Simulation summary

Ga3Re (space group P42/mnm, tetragonal), at the r2SCAN equilibrium geometry; r2SCAN+SOC; specific Sharvin conductance, (001) plane 0.178 ×10¹⁵ S/m²; specific Sharvin conductance, (100) plane 0.188 ×10¹⁵ S/m²; specific Sharvin conductance, (110) plane 0.175 ×10¹⁵ S/m²; specific Sharvin conductance, (101) plane 0.189 ×10¹⁵ S/m²; specific Sharvin conductance, (111) plane 0.188 ×10¹⁵ S/m²
YGe3 (space group Cmcm, orthorhombic), relaxed using the r2SCAN functional, c the shortest axis and b the longest; HSE; specific Sharvin conductance, (001) plane 0.563 ×10¹⁵ S/m²; specific Sharvin conductance, (100) plane 0.544 ×10¹⁵ S/m²; specific Sharvin conductance, (010) plane 0.227 ×10¹⁵ S/m²; specific Sharvin conductance, (110) plane 0.538 ×10¹⁵ S/m²; specific Sharvin conductance, (101) plane 0.524 ×10¹⁵ S/m²; specific Sharvin conductance, (011) plane 0.556 ×10¹⁵ S/m²
Pd9Zr5P7 (space group Amm2, orthorhombic), r2SCAN-relaxed structure, a < c < b; r2SCAN+SOC; specific Sharvin conductance, (111) plane 0.145 ×10¹⁵ S/m²
Ti2Ag (space group I4/mmm), r2SCAN structure; HSE; specific Sharvin conductance, (001) plane 0.562 ×10¹⁵ S/m²; specific Sharvin conductance, (100) plane 0.406 ×10¹⁵ S/m²; specific Sharvin conductance, (110) plane 0.430 ×10¹⁵ S/m²; specific Sharvin conductance, (101) plane 0.420 ×10¹⁵ S/m²; specific Sharvin conductance, (111) plane 0.443 ×10¹⁵ S/m²
PbNiLu (space group P-62m, hexagonal), at the r2SCAN equilibrium geometry; HSE; specific Sharvin conductance, (0001) plane 0.512 ×10¹⁵ S/m²; specific Sharvin conductance, (10-10) plane 0.172 ×10¹⁵ S/m²; specific Sharvin conductance, (11-20) plane 0.168 ×10¹⁵ S/m²; specific Sharvin conductance, (10-11) plane 0.462 ×10¹⁵ S/m²
Zr2PdSb3 (space group P-4m2), r2SCAN structure; LAK; specific Sharvin conductance, (001) plane 0.149 ×10¹⁵ S/m²; specific Sharvin conductance, (100) plane 0.475 ×10¹⁵ S/m²; specific Sharvin conductance, (110) plane 0.411 ×10¹⁵ S/m²; specific Sharvin conductance, (101) plane 0.437 ×10¹⁵ S/m²; specific Sharvin conductance, (111) plane 0.396 ×10¹⁵ S/m²
Pd3B (space group Pnma), r2SCAN structure, axes c < a < b; HSE; specific Sharvin conductance, (001) plane 0.613 ×10¹⁵ S/m²; specific Sharvin conductance, (100) plane 0.458 ×10¹⁵ S/m²; specific Sharvin conductance, (010) plane 0.606 ×10¹⁵ S/m²; specific Sharvin conductance, (110) plane 0.528 ×10¹⁵ S/m²; specific Sharvin conductance, (101) plane 0.560 ×10¹⁵ S/m²; specific Sharvin conductance, (011) plane 0.630 ×10¹⁵ S/m²
YOsB4 (space group Pbam), r2SCAN structure, axes c < a < b; r²SCAN; specific Sharvin conductance, (001) plane 0.215 ×10¹⁵ S/m²; specific Sharvin conductance, (100) plane 0.272 ×10¹⁵ S/m²; specific Sharvin conductance, (010) plane 0.258 ×10¹⁵ S/m²; specific Sharvin conductance, (110) plane 0.270 ×10¹⁵ S/m²; specific Sharvin conductance, (101) plane 0.242 ×10¹⁵ S/m²; specific Sharvin conductance, (011) plane 0.225 ×10¹⁵ S/m²
Al4Sr10Si6O (space group Immm, orthorhombic), crystal structure from r²SCAN, cell edges a, b, c in order of increasing length; LAK; specific Sharvin conductance, (111) plane 0.115 ×10¹⁵ S/m²
NiLaSi2 (space group Cmcm, orthorhombic), relaxed using the r2SCAN functional, c the shortest axis and b the longest; r²SCAN; specific Sharvin conductance, (111) plane 0.533 ×10¹⁵ S/m²
Pd2Nb (space group Immm, orthorhombic), crystal structure from r²SCAN, cell edges a, b, c in order of increasing length; r²SCAN; specific Sharvin conductance, (111) plane 1.01 ×10¹⁵ S/m²
Pd5Al3 (space group Pbam), r2SCAN structure, axes c < a < b; GGA-PBEsol; specific Sharvin conductance, (111) plane 0.435 ×10¹⁵ S/m²